Within PBEsol, wurtzite AlN in which Ti replaces 8.33% of the cations and C replaces 8.33% of the anions (stress-free, one quasi-random Al44Ti4C4N44 cell, single domain) (remark: the same calculation in r2SCAN+rVV10 missed its lab check) is found to have a piezoelectric constant d33 of 8.9 pm/V, a piezoelectric constant d31 of -3.4 pm/V, a piezoelectric constant d15 of -2.6 pm/V and a piezoelectric constant d33,f of a clamped film (along c) of 6.24 pm/V.
wurtzite GaN co-doped with Zn (12.5% of cation sites) and Si (12.5% of cation sites) (stress-free, one quasi-random Ga36Zn6Si6N48 cell, single domain) was studied in PBEsol (remark: the same calculation in r2SCAN+rVV10 missed its lab check), where its piezoelectric constant d33 equals 2.7 pm/V, its piezoelectric constant d31 equals -1.5 pm/V, its piezoelectric constant d15 equals -3.3 pm/V and its piezoelectric constant d33,f of a clamped film (along c) equals 1.92 pm/V.
wurtzite AlN co-doped with 25% Mg and 25% Zr on the cation sublattice, with the dopants filling adjacent basal planes one after another (stress-free, Al24Mg12Zr12N48 cell, single domain) was studied in LDA (remark: the same calculation in r2SCAN+rVV10 missed its lab check), where its piezoelectric constant d33 equals 14.5 pm/V, its piezoelectric constant d31 equals -6.2 pm/V, its piezoelectric constant d15 equals -8.4 pm/V and its piezoelectric constant d33,f of a clamped film (along c) equals 7.68 pm/V.
Within LDA, Zn-doped wurtzite BeO with Zn on 41.7% of cation sites (stress-free, one quasi-random Be28Zn20O48 cell, single domain) (remark: not checked against measurements; uncertain, as one strain is very soft) is found to have a piezoelectric constant d33 of 4.1 pm/V, a piezoelectric constant d31 of -2.2 pm/V and a piezoelectric constant d15 of -3.8 pm/V.
Within r²SCAN, wurtzite Al0.75Sc0.25N with Ca on 18.8% of the cation sites and compensating vacancies on 6.25% of the N sites (stress-free, one quasi-random Al27Sc12Ca9N45 cell, single domain) (remark: the same calculation in r2SCAN+rVV10 missed its lab check) is found to have a piezoelectric constant d33 of 37.0 pm/V, a piezoelectric constant d31 of -13.9 pm/V, a piezoelectric constant d15 of -2.2 pm/V and a piezoelectric constant d33,f of a clamped film (along c) of 17.25 pm/V.
Within HSE06, wurtzite AlN co-doped with Li (4.17% of cation sites) and Si (8.33% of cation sites) (stress-free, one quasi-random Al42Si4Li2N48 cell, single domain) (remark: the same calculation in r2SCAN+rVV10 missed its lab check) is found to have a piezoelectric constant d33 of 5.3 pm/V, a piezoelectric constant d31 of -2.2 pm/V, a piezoelectric constant d15 of -2.5 pm/V and a piezoelectric constant d33,f of a clamped film (along c) of 4.07 pm/V.
Hf₀.₅Zr₀.₅O₂:(Lu,Ta) in the polar Pca2₁ phase, on 12.5% and 12.5% of cation sites respectively (stress-free, one quasi-random Hf12Zr12Lu4Ta4O64 cell, single domain, axis 1 the long one and 3 along the polarization as counted from fluorite) was studied in PBEsol (remark: not checked against measurements), where its piezoelectric constant d33 equals -2.2 pm/V, its piezoelectric constant d31 equals -3.4 pm/V, its piezoelectric constant d32 equals -2.1 pm/V, its piezoelectric constant d15 equals -3.2 pm/V, its piezoelectric constant d24 equals 8.8 pm/V and its piezoelectric constant d33,f of a clamped film (along c) equals -3.97 pm/V.
Within HSE06, wurtzite GaN:Ge with 6.25% cation-site substitution and 2.08% of cation sites vacant for charge compensation (stress-free, one quasi-random Ga44Ge3N48 cell, single domain) (remark: the same calculation in r2SCAN+rVV10 missed its lab check) is found to have a piezoelectric constant d33 of 2.7 pm/V, a piezoelectric constant d31 of -1.4 pm/V, a piezoelectric constant d15 of -3.1 pm/V and a piezoelectric constant d33,f of a clamped film (along c) of 2.04 pm/V.
Within r²SCAN, ZrO₂:(Gd,Nb) in the polar Pca2₁ phase, on 6.25% and 6.25% of cation sites respectively (stress-free, one quasi-random Zr28Gd2Nb2O64 cell, single domain, axis 1 the long one and 3 along the polarization as counted from fluorite) (remark: not checked against measurements) is found to have a piezoelectric constant d33 of -2.2 pm/V, a piezoelectric constant d31 of -5.2 pm/V, a piezoelectric constant d32 of -3.0 pm/V, a piezoelectric constant d15 of -4.3 pm/V, a piezoelectric constant d24 of 10.0 pm/V and a piezoelectric constant d33,f of a clamped film (along c) of -4.58 pm/V.
wurtzite AlN co-doped with Ca (8.33% of cation sites) and Sn (8.33% of cation sites) (stress-free, one quasi-random Al40Ca4Sn4N48 cell, single domain) was studied in r²SCAN (remark: the same calculation in r2SCAN+rVV10 missed its lab check), where its piezoelectric constant d33 equals 6.5 pm/V, its piezoelectric constant d31 equals -2.8 pm/V, its piezoelectric constant d15 equals -3.7 pm/V and its piezoelectric constant d33,f of a clamped film (along c) equals 4.63 pm/V.
Dy-doped wurtzite AlN with Dy on 8.33% of cation sites (stress-free, one quasi-random Al44Dy4N48 cell, single domain) was studied in r2SCAN+rVV10 (remark: this method missed its lab check), where its piezoelectric constant d33 equals 7.0 pm/V, its piezoelectric constant d31 equals -2.9 pm/V, its piezoelectric constant d15 equals -3.1 pm/V and its piezoelectric constant d33,f of a clamped film (along c) equals 4.99 pm/V.
Within r²SCAN, Cd-substituted polar orthorhombic Hf₀.₅Zr₀.₅O₂ with Cd on 3.12% of cation sites and 1.56% of the O sites vacant to compensate it (stress-free, one quasi-random Zr16Hf15CdO63 cell, single domain, axis 1 the long one and 3 along the polarization as counted from fluorite) (remark: not checked against measurements) is found to have a piezoelectric constant d33 of -1.3 pm/V, a piezoelectric constant d31 of -3.1 pm/V, a piezoelectric constant d32 of -2.6 pm/V, a piezoelectric constant d15 of -2.9 pm/V, a piezoelectric constant d24 of 7.6 pm/V and a piezoelectric constant d33,f of a clamped film (along c) of -3.07 pm/V.
polar o-phase HfO₂ with Zr on 75% of cation sites, the dopants occupying neighbouring cation planes one after another, perpendicular to the Pca2_1 c axis (stress-free, Zr24Hf8O64 cell, single domain, axis 1 the long one and 3 along the polarization as counted from fluorite) was studied in r2SCAN+rVV10 (remark: not checked against measurements), where its piezoelectric constant d33 equals -2.5 pm/V, its piezoelectric constant d31 equals -2.4 pm/V, its piezoelectric constant d32 equals -2.7 pm/V, its piezoelectric constant d15 equals -2.7 pm/V, its piezoelectric constant d24 equals 7.8 pm/V and its piezoelectric constant d33,f of a clamped film (along c) equals -4.13 pm/V.
Within HSE06, o-HfO₂ (Pca2₁, polar) with 3.12% of O sites vacant and uncompensated (stress-free, Hf32O62 cell, single domain, axis 1 the long one and 3 along the polarization as counted from fluorite) (remark: not checked against measurements) is found to have a piezoelectric constant d33 of -2.5 pm/V, a piezoelectric constant d31 of -3.1 pm/V, a piezoelectric constant d32 of -1.4 pm/V, a piezoelectric constant d15 of -2.8 pm/V, a piezoelectric constant d24 of 5.6 pm/V and a piezoelectric constant d33,f of a clamped film (along c) of -3.80 pm/V.
wurtzite Al₀.₇₅Sc₀.₂₅N in which Si replaces 2.08% of the cations and C replaces 2.08% of the anions (stress-free, one quasi-random Al35Sc12SiCN47 cell, single domain) was studied in r2SCAN+rVV10 (remark: this method missed its lab check), where its piezoelectric constant d33 equals 15.4 pm/V, its piezoelectric constant d31 equals -5.6 pm/V, its piezoelectric constant d15 equals -2.4 pm/V and its piezoelectric constant d33,f of a clamped film (along c) equals 9.45 pm/V.
Within PBEsol, charge-compensated Nb-doped polar orthorhombic ZrO₂ (Pca2_1) with Nb on 12.5% and vacancies on 3.12% of the cation sites (stress-free, one quasi-random Zr27Nb4O64 cell, single domain, axis 1 the long one and 3 along the polarization as counted from fluorite) (remark: not checked against measurements) is found to have a piezoelectric constant d33 of -4.6 pm/V, a piezoelectric constant d31 of -6.3 pm/V, a piezoelectric constant d32 of -5.6 pm/V, a piezoelectric constant d15 of -5.0 pm/V, a piezoelectric constant d24 of 6.0 pm/V and a piezoelectric constant d33,f of a clamped film (along c) of -7.70 pm/V.